DFT results

| Crystal | Space group | System | Theory | Remark | Result |
|---|---|---|---|---|---|
| Cu₂GaInO₄ | R-3m | - | SevenNet-l3i5 (machine-learned potential) | - | G_VRH 42.83 GPa; modulus of elasticity (Hill average) 116.7 GPa; elastic constant C11 175.2 GPa; elastic constant C12 90.65 GPa; elastic constant C13 107.5 GPa; elastic constant C33 395.4 GPa |
| Br₂Ga | C2/m | at 3 gigapascals | DFT (LDA) | - | CBM effective mass 0.27 mₑ |
| Fe2Au5Si | Pbam | - | optB88-vdW | not the ground state; doubtful: it includes the strain energy of another functional's geometry | E_f 0.2 eV/atom |
| F₃HLi₄ | Pm-3m | under uniaxial strain of -0.75% in the [111] direction | WC | - | directional harmonic mean hole mass ⟨1/mh*⟩⁻¹ 2.078 mₑ; E(ε) − E(0) 0.183 meV atom⁻¹; uniaxial stress σ (positive in tension) -0.977 GPa |